{"compound": "GeSi3", "space_group": "R3m, No. 160", "system": "+1.5% (0001) biaxial strain", "method": "SevenNet-l3i5 (machine-learned potential)", "lowest optical phonon at the zone centre (negative if imaginary) [cm⁻¹]": 113.1}
{"compound": "K2PbClF6", "space_group": "Fm-3m", "method": "GGA-PBEsol", "volume [Å³/atom]": 20.9}
{"compound": "RhTe", "space_group": "P63mc", "method": "WC+SOC", "density of states within about 0.2 eV of the Fermi level [states/eV per atom]": 0.636}
{"compound": "rocksalt barium monosulfide", "system": "ε = +2% along [001], all other strain components zero", "experimental value": "unstrained BaS (Fm-3m): static permittivity 11.3", "method": "GGA-PBE", "static permittivity": 16.1}
{"compound": "YLuSi2O7", "space_group": "C2", "system": "-1.6% biaxial strain in the (001) plane", "method": "GGA-PBE", "remark": "doubtful", "hole mass (harmonic mean over directions) [m_e]": 2.829}
{"compound": "TiSnS3Se", "space_group": "P3m1", "method": "PBE+D3(BJ)", "energy of formation [eV/atom]": -0.89}
{"compound": "2H-WS2", "space_group": "P63/mmc", "method": "rev-vdW-DF2", "lowest optical phonon at the zone centre (negative if imaginary) [cm⁻¹]": 26.70}
{"compound": "ZnSnO2", "space_group": "P4/nmm, No. 129", "method": "HSE06@PBE", "calculated smallest direct gap [eV]": 2.014}
{"compound": "Ba2H6CoO6", "space_group": "P2_1/c, No. 14", "method": "HSE", "calculated band gap [eV]": 4.63}
{"compound": "LiSbS2", "space_group": "P4/mmm, No. 123", "system": "under 4 GPa pressure", "method": "WC", "remark": "doubtful: it includes the strain energy of another functional's geometry", "enthalpy relative to the Pmmm structure [meV/atom]": -290.6}
{"compound": "ZrCr4P2", "space_group": "P4_2/mnm, No. 136", "method": "GGA-PBE", "net moment [μB/atom]": 0.00}
{"compound": "LiZnPO4", "space_group": "I-4", "system": "+1% uniaxial strain along [001]", "method": "HSE06@PBE", "calculated smallest direct gap [eV]": 7.072}
{"compound": "Cu2In2SnSb", "space_group": "P-4m2, No. 115", "method": "MACE-MPA-0 (machine-learned potential)", "lowest optical phonon at the zone centre (negative if imaginary) [cm⁻¹]": 49.44}
{"compound": "In6P5Sb", "space_group": "Cm", "system": "+1% uniaxial strain along [100]", "method": "GFN1-xTB (tight binding)", "volume [Å³/atom]": 27.7}
{"compound": "Pb2LaBiO6", "space_group": "P4/mmm, No. 123", "method": "SevenNet-0 (machine-learned potential)", "remark": "without LO-TO splitting", "top optical phonon [cm-1]": 619}
{"compound": "B2 LuIr", "method": "PBEsol+SOC", "remark": "doubtful", "density of states within about 0.2 eV of the Fermi level [states/eV per atom]": 0.183, "mean Fermi velocity [10⁵ m/s]": 2.193}
{"compound": "InGaSb2", "space_group": "P3m1, No. 156", "experimental value": "Ga0.5In0.5Sb (alloy, F-43m): band gap 0.34 eV", "method": "r2SCANh", "remark": "doubtful: the step to a band edge, which was taken from another method's bands, may not hold here", "calculated smallest direct gap [eV]": 0.444}
{"compound": "Na2PdI6", "space_group": "Fm-3m", "method": "r²SCAN", "lowest optical phonon at the zone centre (negative if imaginary) [cm⁻¹]": -67.34}
{"compound": "InGaN2", "space_group": "Pmn2_1, No. 31", "system": "-1% (001) biaxial strain", "method": "PET-OMat-S (machine-learned potential)", "volume [Å³/atom]": 13.6}
{"compound": "WMo3S7Te", "space_group": "P3m1, No. 156", "system": "-2% (0001) biaxial strain", "method": "GFN1-xTB (tight binding)", "energy relative to the unstrained cell [meV/atom]": 9.103, "mean in-plane stress, positive in tension [GPa]": -4.321}
{"compound": "hexagonal diamond (carbon)", "system": "(0001) in-plane biaxial strain of +1.6%, no out-of-plane cell relaxation", "experimental value": "unstrained C (diamond, Fd-3m): band gap 5.4 eV (300 K)", "method": "PBE0@PBE", "calculated band gap [eV]": 5.16}
{"compound": "MgZnSe2", "space_group": "P3m1, No. 156", "method": "MACE-MPA-0 (machine-learned potential)", "bulk modulus [GPa]": 51}
{"compound": "ZnS (zinc monosulfide)", "space_group": "P3m1, No. 156", "experimental value": "ZnS (sphalerite, F-43m): formation enthalpy -202.9 kJ/mol (298 K)", "method": "PBE+D3(BJ)", "remark": "doubtful: it includes the strain energy of another functional's geometry", "energy of formation [eV/atom]": -0.88}
{"compound": "Al2NP", "space_group": "P3m1, No. 156", "system": "+2.4% (0001) biaxial strain", "method": "RPBE", "energy relative to the unstrained cell [meV/atom]": 11.43, "mean in-plane stress, positive in tension [GPa]": 4.786}
{"compound": "AlPS4 (aluminium thiophosphate)", "space_group": "P-42c, No. 112", "method": "HSE", "calculated band gap [eV]": 3.51}
{"compound": "ZrSnTe4", "system": "atomically thin sheet", "method": "LDA", "density of states within about 0.2 eV of the Fermi level [states/eV per atom]": 0.345}
{"compound": "Ag6Ti2CrF18", "space_group": "P-3m1", "method": "PBE+U", "lattice constant a [Å]": 10.03, "lattice constant c [Å]": 4.888}
{"compound": "CuSO3", "space_group": "P2_1/m, No. 11", "method": "MACE-MPA-0+D3(BJ) (machine-learned potential)", "energy of formation [eV/atom]": -0.74}
{"compound": "ScMg2Se3F", "space_group": "P-6m2, No. 187", "method": "HSE", "calculated band gap [eV]": 2.57}
{"compound": "InGaSe2", "space_group": "R3m, No. 160", "method": "SevenNet-l3i5+D3(BJ) (machine-learned potential)", "volume [Å³/atom]": 26.9}
{"compound": "TaWCo6", "space_group": "P-6m2, No. 187", "system": "+1.2% [11-20] uniaxial strain", "method": "GGA-PBE", "density of states within about 0.2 eV of the Fermi level [states/eV per atom]": 0.956}
{"compound": "CuAlTi2O6", "space_group": "R3, No. 146", "method": "MACE-MPA-0 (machine-learned potential)", "elastic constant C44 [GPa]": 61.57, "Poisson's ratio (Hill average)": 0.325, "longitudinal speed of sound in a polycrystal [km/s]": 7.906, "transverse speed of sound in a polycrystal [km/s]": 4.024, "elastic Debye temperature [K]": 620.6}